Simulation summary

Within r2SCAN, a neutral Cu_{Se} center (next to 1 Cu and 3 In) in CuIn5Se8 (space group F-43m, no. 216) (vs. pure elements, 28 atoms/cell) is found to have a formation energy of 3.3 eV.

Within r2SCAN, a neutral Sr interstitial in SrMg2N2 (space group P-3m1) (30-atom cell, from the pure elements) (remark: doubtful: it includes the strain energy of another functional's geometry) is found to have a formation energy of 7.5 eV.

Within WC, a neutral Ba vacancy in BaAgBi (space group P63/mmc) (24-atom cell, from the pure elements) (remark: doubtful: it includes the strain energy of another functional's geometry) is found to have a formation energy of 4.5 eV.

Within PET-MAD-S 1.6 (machine-learned potential), a neutral W_{Mo} center in a sheet of ordered W0.5Mo0.5S2 (vs. pure elements, 36 atoms/cell) is found to have a formation energy of 0.2 eV.

A neutral Te_{i} center in alpha-MoTe2 (24-site supercell, μ_Te at the Te-rich limit) was studied in SevenNet-0 (machine-learned potential) (remark: doubtful: it includes the strain energy of another functional's geometry), where its formation energy equals 2.2 eV.

A neutral H_{i} center in SiC (space group P63/mmc, no. 194) (48-site supercell, μ_C at the C-rich limit) was studied in PBE (remark: doubtful: it includes the strain energy of another functional's geometry), where its formation energy equals 1.7 eV.

A neutral Co_{Ni} center in CoNiSi4 (space group R-3m, no. 166) (vs. pure elements, 24 atoms/cell) was studied in LDA, where its formation energy equals -0.4 eV.

Within MACE-MPA-0 (machine-learned potential), a neutral Vac_{N} center in In2NS (space group R-3m, no. 166) (vs. pure elements, 28 atoms/cell) is found to have a formation energy of -0.7 eV.

A neutral Vac_{Ga} center (site 1 of 4) in ordered GaSe0.75S0.25 (space group Imm2, no. 44) (vs. pure elements, 32 atoms/cell) was studied in LDA (remark: doubtful: it includes the strain energy of another functional's geometry), where its formation energy equals 2.4 eV.

A neutral Vac_{N} center in NbW2CN2 (space group P-6m2, no. 187) (vs. pure elements, 24 atoms/cell) was studied in r2SCAN (remark: doubtful: it includes the strain energy of another functional's geometry), where its formation energy equals 3.3 eV.

Within PBE, a neutral Vac_{O} center in rutile-type SiO2 (24-site supercell, μ_O at the O-rich limit) is found to have a formation energy of 6.2 eV.

Within r2SCAN, a neutral Vac_{Ta} center (site 1 of 3) in Ta3Al5 (space group P4/mmm, no. 123) (32-site supercell, μ_Ta at the Ta-rich limit) is found to have a formation energy of 2.2 eV.

Within PET-OMat-S (machine-learned potential), a neutral Ni vacancy (14-fold site) in Ni6TlAlN2 (space group P4/mmm) (40-atom cell, from the pure elements) is found to have a formation energy of 0.8 eV.

Within rVV10, a neutral C-on-Ge antisite (next to 4 C) in GeSiC (space group P3m1) (24-atom cell, from the pure elements) (remark: doubtful: it includes the strain energy of another functional's geometry) is found to have a formation energy of 2.5 eV.

Within BLYP, a neutral Vac_{O} center (site 1 of 2) in Sc2InAlO6 (space group R3, no. 146) (vs. pure elements, 40 atoms/cell) (remark: doubtful: it includes the strain energy of another functional's geometry) is found to have a formation energy of 4.4 eV.

A neutral Sn_{Ge} center in ordered Sn0.5Ge0.25Si0.25 (space group P-4m2, no. 115) ((001) biaxial strain ε = +0.5%, 32-atom cell, relative to the pure elements) was studied in r2SCAN (remark: doubtful: it includes the strain energy of another functional's geometry), where its formation energy equals 0.2 eV.